Calculated properties

formula; symmetry; theory; remark; result
ZrMo2Al4; I4/mmm, no. 139; r2SCAN meta-GGA; -; enthalpy of formation -0.41 eV/atom
TlMn2S4; P2/m; HSE06 hybrid DFT; "without scattering by electrons or spins, k-mesh untested; metallic, and in good metals electrons carry most of the heat; the lattice part leaves out scattering by electrons, so may be too high"; "HSE06 lattice thermal conductivity in the a direction at room temperature from the phonon BTE 1.66 W/m-K; κ_lat along the b axis at room temperature from the phonon Boltzmann equation in HSE06 3.63 W/m-K; BTE-predicted c-direction phonon thermal conductivity κph at room temperature in HSE06 0.25 W/m-K; κL,avg (300 K, isotopically pure, BTE, HSE06) 1.86 W/m-K; lattice thermal conductivity along the most conductive direction at room temperature from the Boltzmann transport equation with HSE06 3.63 W/m-K"